Within optB88-vdW, LaTaN2O (Pmc21) is found to have a me* of 0.66 m0.